## RaZrSe3 [Pm-3m, cubic]
r2SCAN+rVV10 results
cell volume per atom: 29 Å^3/atom

## Ga3MoO6 [Cm, monoclinic]
r2SCAN+U results
cell volume per atom: 11 Å^3/atom

## FeCmO3 [Pnma, orthorhombic]
r2SCAN+U results
maximum local magnetic moment: 6.37 μ_B
net magnetization: 0.00 T
magnetic energy difference ΔE = E_other − EFM (lowest-energy other order): -137 meV per magnetic atom

## GdSb2O4I [P4/mmm, tetragonal]
r2SCAN meta-GGA results
cell volume per atom: 18 Å^3/atom

## Pd2AgGa [Immm, orthorhombic]
r2SCAN meta-GGA results
net magnetization: 0.0 μ_B/atom

## Hg2Se [C2/c]
optB86b-vdW results
D_calc: 9.81 g cm⁻³
energy relative to the most stable decomposition products: 56 meV atom⁻¹
electronic density of states at the Fermi level N(EF): 0.16 per eV per atom

## YBeSi [I-4m2, tetragonal]
r2SCAN meta-GGA results
net magnetization: 0.0 μ_B/atom

## Li4RhH5 [I4/mmm, tetragonal]
r2SCAN meta-GGA results
D_calc: 2.73 g cm⁻³
energy relative to the most stable decomposition products: 75 meV atom⁻¹
cohesion energy: 2.74 eV/atom
electronic density of states at the Fermi level N(EF): 0.14 per eV per atom
experimental value: Li4RhH5 (orthorhombic, Cmcm): density 2.895 g/cm³ (single crystal, X-ray density from unit cell, single-crystal X-ray diffraction)

## Mn3Fe3BAs2 [P-62m, hexagonal]
r2SCAN meta-GGA results
calculated E_gap: 0.0 eV

## CsNiO2 [P-1, triclinic]
r2SCAN+U results
formation energy per atom: -1.2 eV/atom

## MgTiNi2Sb2 [I-42d, tetragonal]
GGA-PBE results
net magnetization: 0.0 μ_B/atom

## Na2Mn5Ge2O10 [C2, monoclinic]
r2SCAN+U results
D_calc: 3.98 g cm⁻³
energy relative to the most stable decomposition products: 74 meV atom⁻¹